pre-perovskite lead titanium oxide (I4/m), -3.6% [001] uniaxial strain by PBEsol => E(ε) − E(0) 9.305 meV/atom, uniaxial tensile stress (negative in compression) -5.404 GPa
anti-K2NiF4-type Ca₄As₂O, (100) in-plane biaxial strain of -0.75% by PET-MAD-S 1.6 (machine-learned potential) => V/N 22.3 A^3/atom
CsTaCl6 (R-3) by r2SCAN => electron effective mass m* 1.28 m_e
cubic SnIr₂Mn (Fm3̄m) by HSE06 => calculated E_g 0.00 eV
Ti6C3S2 (C2/m), +1% biaxial strain in the (100) plane by LDA => average DOS within approximately ±0.4 eV of the Fermi level 0.537 states/eV per atom
tetragonal Fe₂Mo₃ (P4/mmm) by BEEF-vdW => average DOS within approximately ±0.2 eV of the Fermi level 0.927 states/eV per atom, spin polarization near the Fermi level 34.28 %, largest on-site spin moment 1.915 μB
tetragonal Rh₈Zr (I4/mmm) by GFN1-xTB (tight binding) => G_VRH 62.26 GPa, isotropic Young's modulus in the Voigt–Reuss–Hill (VRH) scheme 165.5 GPa, C11 266.0 GPa, C12 104.3 GPa, C13 120.5 GPa, C33 228.6 GPa
tetragonal NiWSrAs₂ (I4̄m2) by HSE06 => average DOS within approximately ±0.2 eV of the Fermi level 0.564 states/eV per atom
trigonal Al₃Cu₅ (P3m1) by EAM (force field) (remark: without LO-TO splitting) => highest optical phonon frequency at Γ 285 1/cm
Y2Ag2In3 (C2/m) by PET-OMat-S (machine-learned potential) => G_VRH 25.51 GPa, isotropic Young's modulus in the Voigt–Reuss–Hill (VRH) scheme 67.75 GPa, ν_H 0.328, longitudinal wave velocity of the polycrystalline aggregate 3.694 km s⁻¹, transverse wave speed c_T in a polycrystalline solid 1.869 km s⁻¹, Debye temperature Θ_D from the average sound velocity 216.3 K
tetragonal TaZrScO₆ (P4₂nm) by PBEsol => calculated direct band gap 3.425 eV
Sr2NiAuAl4 (Amm2), -1% biaxial strain in the (001) plane by MACE-MPA-0 (machine-learned potential) => E(ε) − E(0) 2.181 meV/atom, mean in-plane normal stress in the tension-positive convention -1.608 GPa